Computed values

Crystal; Symmetry; System; Functional; Remark; Result; expt.
antiperovskite Ba3SnO; Pm-3m, cubic; +3% biaxial strain parallel to (001); r²SCANh+SOC; -; "calculated smallest direct gap 0.332 eV; ΔE vs. the undeformed cell 15.62 meV/atom; avg. in-plane stress (+ = tension) 2.312 GPa"; -
ZnMoO3; R3c, rhombohedral; -; DFT-r2SCAN; -; volume 10.8 Å³ per atom; -
GeBi2Sb2S7; P-3m1, trigonal; -; rVV10; -; electron band mass 0.22 m_e; -
Zr5Ni4Al; P4/m, tetragonal; -; DFT-PBEsol; -; volume 16.6 Å³ per atom; -
CdCrRh4Ga2; P4/mmm; -; DFT-HSE06; -; volume 14.2 Å³ per atom; -
indium sesquitelluride (In2Te3); Cmc21, orthorhombic; +0.5% biaxial strain parallel to (001); HSE06+D3; -; calculated band-gap energy 0.80 eV; unstrained In2Te3 (α, F-43m): band gap 1.1 eV (298 K)
PbSn4HgSe6; P2/m, monoclinic; -; DFT-r2SCAN; -; "density 6.940 g/cc; mean nearest-neighbour distance 2.963 Å; cell parameter a 7.362 Å; length of lattice vector b 4.246 Å; unit-cell edge length c 10.38 Å; lattice angle β of the conventional cell 90.91 deg"; -
RbCaRhF6; F-43m, cubic; -; PBEsol+DMFT; -; "maximum dynamically screened moment of a d shell in the paramagnetic state 0.019 μ_B; maximum instantaneous local moment of a d shell 0.813 μ_B"; -
Hf4Co2Cu; R-3m; -; DFT-HSE06; -; calculated band-gap energy 0.00 eV; -
Sc4Li3Zn; P4/mmm, tetragonal; -; DFT-r2SCAN; -; volume 20.6 Å³ per atom; -
Cr3Rh4; I4/mmm, tetragonal; -; LAK; doubtful: it includes the strain energy of another functional's geometry; ΔHf 0.29 eV/atom; -
HfTaNb2O8; C2/m; -; DFT-r2SCAN; -; "cell parameter a 9.763 Å; length of lattice vector b 6.092 Å; unit-cell edge length c 4.849 Å; density 7.754 g/cc; mean nearest-neighbour distance 2.025 Å; lattice angle β of the conventional cell 90.85 deg"; -